formula	symmetry	system	theory	remark	result
O3-lithium cobalt oxide	-	uniaxial [0001] strain of +1.5%, laterally clamped	GW (G₀W₀@PBE)	-	theoretical band-gap energy 1.88 eV
Ga7PAs6	R3	on the lattice of In7PAs6	PBE0	doubtful: the run may have ended in a false, metastable or unconverged electronic or spin state	theoretical lowest direct bandgap 0.675 eV
GaInSb<sub>2</sub>	P4/mmm	-	LAK	doubtful: it includes the strain energy of another functional's geometry	heat of formation 0.25 eV/atom
La2WS6	R-3	at 1.5 GPa	GGA-PBE	-	unit-cell edge length a 6.792 Å; c 14.74 Å; calculated density 5.531 g/cm3; average nearest-neighbor distance 2.486 Å; shortest center-to-vertex distance in the La coordination polyhedron 2.846 Å; maximum distance from La to its first-shell neighbors 3.248 Å
GeSi<sub>3</sub>	Cm	-	GFN1-xTB (tight binding)	-	V/N 22.5 Å3/atom
GaLuN<sub>3</sub>Y	Imm2	at 6 GPa	GGA-PBE	-	electron effective mass 0.34 m0
BiBr<sub>6</sub>Sb	-	2D sheet	DFT-LDA	-	softest optical mode frequency at q = 0 (negative if unstable) 28.64 1/cm
C<sub>2</sub>Sc<sub>3</sub>Tl<sub>2</sub>V<sub>3</sub>	P-4m2	+1% biaxial strain in the (110) plane	PET-OMat-S (machine-learned potential)	-	V/N 16.4 Å3/atom
MoNb<sub>2</sub>S<sub>8</sub>Ti	Cm	-	MACE-MPA-0 (machine-learned potential)	-	softest optical mode frequency at q = 0 (negative if unstable) -32.91 1/cm
orthorhombic CW<sub>2</sub>	-	-	PET-OMat-S (machine-learned potential)	-	V/N 12.7 Å3/atom
GaAl	Aem2	-	GGA-PBE	-	unit-cell edge length a 4.570 Å; lattice constant b 4.483 Å; c 7.826 Å; calculated density 4.006 g/cm3; average nearest-neighbor distance 2.533 Å; d<sub>min</sub>(Ga–any atom) 2.533 Å
Re<sub>2</sub>S<sub>5</sub>Ta<sub>2</sub>Te<sub>3</sub>	Cm	-	r²SCAN+D3(BJ)-ATM	-	density of electronic states g(E) within roughly 0.4 eV on either side of the Fermi level 0.193 states/eV per atom
GeO<sub>8</sub>Sn<sub>3</sub>	Immm	+1% biaxial strain in the (100) plane	r²SCAN	-	hole effective mass (harmonic mean over directions) 1.428 m0; energy relative to the unstrained structure 2.095 meV per atom; ⟨σ<sub>∥</sub>⟩ (tension positive) 3.279 GPa
CuMg<sub>4</sub>P<sub>3</sub>	P-6m2	at 1 GPa	revTPSS	-	density of electronic states g(E) within roughly 0.2 eV on either side of the Fermi level 0.312 states/eV per atom
ScNbSn4	F222	-	PET-OMAD-S (machine-learned potential)	-	heat of formation -0.34 eV/atom
AsCoZr	F-43m	-	HSEsol	-	theoretical band-gap energy 1.83 eV